First-principles data

- Ba2LaAl2Sb4 (C2/m): r²SCAN+rVV10 elastic stiffness constant C46 -2.7 GPa
- rubidium chlorochromate (P21/c, #14): r²SCAN elastic stiffness constant C46 1.0 GPa